Calculated properties

DFT-r2SCAN run on Na3Mn3VSe8 [R-3m] finished: magnetization = 0.45 T, spin polarization of the density of states at the Fermi level = 100 %
DFT-r2SCAN run on grossite (CaAl4O7) finished: energy separation between the two highest valence bands = 0.47 eV
DFT-r2SCAN run on rhombohedral Hf2V3Al [R-3m, rhombohedral] finished: slope of ln(magnetic moment) vs. ln(volume) = 4.06, bulk modulus B = 110 GPa
r2SCAN+U+rVV10 run on CsKMoBr6 [P312] finished: 5p orbital population per Cs atom (occupied states) = 6.0, occupied Cs 5p band centre relative to the VBM = -6.70 eV, 3p orbital population per K atom (occupied states) = 6.0, occupied K 3p band centre relative to the VBM = -11.92 eV, 4d orbital population per Mo atom (occupied states) = 4.5, occupied Mo 4d band centre relative to the VBM = -2.82 eV
DFT-r2SCAN run on monoclinic Li4PdSnO6 [C2, monoclinic] finished: enthalpy of formation = -1.75 eV per atom
r2SCAN+SOC run on LuSeI [Pmmn] finished: Δ_SO = 0.73 eV, spin-orbit-induced spin splitting in the valence band = 0.00 meV, k-linear spin-splitting coefficient of the valence band = 0.00 eV Å, conduction-band spin splitting Δ_c = 0.00 meV, SOC-induced spin-splitting parameter α (conduction band) = 0.00 eV Å
r2SCAN+U+rVV10 run on Tl3CoBr6 [Cmc21] finished: DOS(E_F) (with SOC) = 0.62 per eV per atom
DFT-r2SCAN run on V4MoSb4 [I4/m] finished: V_zz at the V nucleus = 1.85 ×10²¹ V/m², EFG asymmetry parameter η at the V site = 0.95, absolute value of the nuclear quadrupole coupling constant of vanadium = 2.32 MHz, highest pure quadrupole resonance frequency of vanadium = 0.449 MHz, V_zz at the Mo nucleus = -5.34 ×10²¹ V/m², EFG asymmetry parameter η at the Mo site = 0.00